Simulation summary

| crystal | symmetry | functional | remark | energy relative to the Pm ordering [meV atom⁻¹] |
|---|---|---|---|---|
| Sn4SSe3 | Cm | r2SCAN+rVV10 | doubtful: the k-mesh, or the interpolation on it, may be too coarse | -0.131 |
| GaAlN2 | P3m1 | LDA | - | 1.953 |